Calculated properties

crystal	system	method	remark	result
amorphous indium gallium oxide with an atomic In:Ga ratio of 3:1	In atom (bonded to 6 O at 2.10 to 2.26 Å), undefected host, quenched structure no. 7	r2SCAN with semicore states	such values missed their lab check, which had only other elements; a learned potential made the glass; the sign means little, as η is near 1	¹¹⁵In NQCC (C_Q) -89 MHz
amorphous In-Ga oxide (In:Ga = 1:5)	In atom (neighbours O at 2.03, 2.07, 2.08, 2.14 and 2.32 Å; nearest metal Ga at 2.99 Å; 2.76 Å from the defect) at interstitial H (charge +1; as a hydroxyl; nearest metals Ga at 2.5 Å, Ga at 2.6 Å, In at 2.8 Å, Ga at 2.8 Å and In at 2.9 Å)	HSE06 on r2SCAN geometries	such values missed their lab check, which had only other elements; a learned potential made the glass; the sign means little, as η is near 1	¹¹⁵In NQCC (C_Q) 279 MHz; η (EFG) 0.90
amorphous 1:1:2 indium-gallium-zinc oxide	In atom (bonded to 4 O and 1 H; to 4 O without the defect; 2.15 Å from the defect) at an O vacancy with one H 2.2 Å away (charge -1; as H on metal; the missing O was bonded to 2 Ga and 1 Zn; the metals nearest to the vacant site are Ga at 1.6 Å, Zn at 1.7 Å, Ga at 2.7 Å, Zn at 3.1 Å and Zn at 3.2 Å)	LAK on r2SCAN geometries	such values missed their lab check, which had only other elements; a learned potential made the glass; metals trap two of the electrons, and in HSE06 such forms are almost never as stable as charge +1; includes a lasting rearrangement of the glass; the sign means little, as η is near 1	¹¹⁵In NQCC (C_Q) -208 MHz
amorphous In-Ga oxide (In:Ga = 1:2)	In atom (bonded to 6 O; 3.26 Å from the defect) at interstitial H (charge -1; as a hydroxyl; nearest metals Ga at 2.5 Å, Ga at 2.6 Å, In at 2.7 Å, In at 3.2 Å and Ga at 3.2 Å)	DFT-r2SCAN	such values missed their lab check, which had only other elements; a learned potential made the glass; metals trap two of the electrons, and in HSE06 such forms are almost never as stable as charge +1	¹¹⁵In NQCC (C_Q) -103 MHz; η (EFG) 0.66
amorphous 5:1:6 indium-gallium-zinc oxide	In atom (bonded to 5 O; 3.94 Å from the defect) at an O vacancy holding two H (charge +2; as one H on metal and a hydroxyl; the missing O was bonded to 4 Zn; nearest metals Zn at 1.9 Å, Zn at 1.9 Å, Zn at 2.0 Å, Zn at 2.0 Å and Ga at 3.6 Å)	LAK on r2SCAN geometries	such values missed their lab check, which had only other elements; a learned potential made the glass	¹¹⁵In NQCC (C_Q) -208 MHz
amorphous In-Zn oxide (In:Zn = 1:2)	In atom (bonded to 5 O; 3.88 Å from the defect) at an O vacancy (charge 0; the missing O was bonded to 1 In and 3 Zn; nearest metals Zn at 1.5 Å, Zn at 1.7 Å, Zn at 1.8 Å, In at 2.8 Å and In at 2.9 Å)	HSE06 on r2SCAN geometries	such values missed their lab check, which had only other elements; a learned potential made the glass	¹¹⁵In NQCC (C_Q) 168 MHz
amorphous indium gallium oxide with an atomic In:Ga ratio of 2:1	In atom (bonded to 5 O at 2.07 to 2.24 Å), undefected host, quenched structure no. 4	r2SCAN with semicore states	such values missed their lab check, which had only other elements; a learned potential made the glass	¹¹⁵In NQCC (C_Q) 305 MHz
amorphous 4:1:1 indium-gallium-zinc oxide	In atom (bonded to 6 O; 3.99 Å from the defect) at interstitial H (charge -1; as a hydroxyl; nearest metals Ga at 2.4 Å, In at 2.7 Å, In at 2.7 Å, In at 2.9 Å and In at 3.1 Å)	DFT-r2SCAN	such values missed their lab check, which had only other elements; a learned potential made the glass; metals trap two of the electrons, and in HSE06 such forms are almost never as stable as charge +1; includes a lasting rearrangement of the glass	¹¹⁵In NQCC (C_Q) 181 MHz; η (EFG) 0.07
amorphous 3:1:1 indium-gallium-zinc oxide	In atom (bonded to 6 O at 2.08 to 2.32 Å) (the highest in coupling of 3 such), undefected host, quenched structure no. 5	r2SCAN with semicore states	such values missed their lab check, which had only other elements; a learned potential made the glass	¹¹⁵In NQCC (C_Q) 170 MHz
amorphous indium gallium oxide with an atomic In:Ga ratio of 1:1	In atom (bonded to 5 O; 3.61 Å from the defect) at interstitial H (charge +1; as a hydroxyl; nearest metals In at 2.7 Å, In at 2.7 Å, In at 2.8 Å, Ga at 3.0 Å and Ga at 3.4 Å)	DFT-r2SCAN	such values missed their lab check, which had only other elements; a learned potential made the glass	¹¹⁵In NQCC (C_Q) 248 MHz; η (EFG) 0.48
amorphous In-Zn oxide (In:Zn = 5:1)	In atom (bonded to 5 O; 3.76 Å from the defect) at interstitial H (charge -1; as a hydroxyl; nearest metals Zn at 2.5 Å, In at 2.6 Å, In at 2.6 Å, In at 2.7 Å and In at 3.1 Å)	LAK on r2SCAN geometries	such values missed their lab check, which had only other elements; a learned potential made the glass; it may ionize in a larger cell; metals trap two of the electrons, and in HSE06 such forms are almost never as stable as charge +1; includes a lasting rearrangement of the glass	¹¹⁵In NQCC (C_Q) 217 MHz
In2O3 in the amorphous state	In atom (bonded to 6 O at 2.08 to 2.48 Å), undefected host, quenched structure no. 5	LAK on r2SCAN geometries	such values missed their lab check, which had only other elements; a learned potential made the glass	¹¹⁵In NQCC (C_Q) 216 MHz